Simulation summary

| compound | system | theory | remark | result |
|---|---|---|---|---|
| the aqueous oxidation of the Si-Ge bond of Si(GeH3)(OH)2-GeH3 (a cluster model of SiGe) by H2O2 | 6 further explicit waters, etchant at 1 mol/L, multistep oxidation | B3LYP-D4/C-PCM | this method missed its lab check; ωB97M-V's barriers for Ge and SiGe are far above those from measured etch rates | Gibbs free energy increase at 25 °C between the two points that define the ωB97M-V barrier 71.6 kJ/mol |
| aqueous-phase silicon–oxygen bond scission by H3PO4 in silicon oxynitride modeled as the Si(OH)3-OSi(NH2)3 cluster | 3 extra explicit H2O, [etchant] = 1 M, associative pathway | PBE0-D3(BJ)/SMD//B3LYP-D4 | this method missed its lab check | free energy of the pre-reaction complex with respect to the isolated reactants at 25 °C -32.6 kJ/mol; G_rel of the 1st TS (forming Si–O bond, 25 °C, zero at separated reactants) 20.7 kJ/mol; free energy of the adduct intermediate relative to the isolated reactants at 25 °C 8.6 kJ/mol; relative Gibbs energy of TS2 at 25 °C (Si-O cleavage and 2 H transfers, separated reactants set to zero) 37.6 kJ/mol; ΔG(separated reactants → product complex) at 25 °C -22.7 kJ/mol |